Computed values

Compound & System & Method & Remark & rms electron–impurity matrix element times supercell volume at momentum transfer 0.56 Å⁻¹, 0.78 eV from the band edge [eV Å³] \\
\hline
MgZnO$_2$ (Pmc2₁) containing 6.6×10²⁰ cm⁻³ Ge dopants on Mg sites (Ge occupancy of 3.12% of the Mg sites) & ordered alloy, neutral dopants in a periodic supercell, undoped r2SCAN lattice parameters, without SOC & DFT (r2SCAN) & not checked against measurements & 220 \\